With r2SCAN molecular dynamics, we obtain for the recoil ejection of SiF3 from the surface of Si(100)-(2×1), with one H on each dimer atom, then modified (added HF: 5.1 per nm²) (kick along the outward normal to the group SiF3 as a whole, which has 1 Si-Si bond to the surface and whose Si lies 1.48 Å below the highest atom, 1.18 nm² cell at 0 K, one trajectory after a recoil of 5.412 eV) a magnetic moment within the SiF3's atomic spheres (at 14.8 fs) of 0.00 μB, a magnetic moment within the SiF3's atomic spheres (at 31.3 fs) of 0.00 μB, a magnetic moment within the SiF3's atomic spheres (at 49.3 fs) of 0.00 μB, a magnetic moment within the SiF3's atomic spheres (at 71.8 fs) of 0.00 μB, a magnetic moment within the SiF3's atomic spheres (at 100.3 fs) of 0.00 μB and a magnetic moment within the SiF3's atomic spheres (at 164.8 fs) of 0.42 μB.